CuF6Fr2 (Fm-3m), neutral oxygen in an interstitial position (O_i), supercell size: 36 atoms
functional: MS0
spin polarisation near the Fermi level: 99.96 %
total magnetic moment per cell: 2 μ_B
largest single-site spin moment (m_max): 1.837 μ_B